Calculated properties

* NiAlSn (F-43m), neutral Sn vacancy, 24-atom cell, from the pure elements: DFT (r2SCAN) formation energy E_f 2.87 eV
* TaSr2N3 (C2/c), P incorporated on the N sublattice (P_{N}) (site 1 of 4), 1 in 12: DFT-LDA (remark: doubtful: it includes the strain energy of another functional's geometry) ΔE_sub 1.82 eV
* Hf2NbGa (P4/mmm), (110) surface, 7.3 Å film: DFT (r2SCAN) vacuum work function 4.43 eV
* Ga2In2Se3Te (Cm), neutral antisite Te on the Se sublattice (Te_{Se}) (site 2 of 3), 48-atom cell: DFT (r2SCAN) calculated width of the largest electronic gap close to E_F 0.874 eV, calculated ε(lowest unoccupied) − ε(highest occupied) 0.874 eV
* Cu5Ag(010) surface (Cmmm), 16.4 Å film: hybrid DFT (HSE06) (remark: doubtful) average DOS within approximately ±0.2 eV of the Fermi level 0.316 states/eV per atom
* AlAg2BSe4 (I-4): MACE-MPA-0 (machine-learned potential) lowest zone-center optical phonon frequency (negative if imaginary) 30.79 1/cm
* LiNaTe (P-62m): rev-vdW-DF2 heat of formation -1.00 eV per atom
* Al2MoTi3 (P-3m1): DFT (PBEsol) cell volume per atom 15.6 Å3/atom